Calculated properties

We ran r2SCAN on diffusion of the pair of substitutional Ta and a vacancy on Si sites along the (112)[1-10] symmetric tilt grain boundary in C11b MoSi2 (remark: not checked against measurements) and found that its migration barrier (along [1-10]) is 3.69 eV, its migration barrier (along [11-1]) is 5.04 eV, its migration barrier in the easiest direction minus the bulk's is 2.46 eV and its migration barrier in the easiest direction minus the bulk's, plus the segregation energy is -0.30 eV.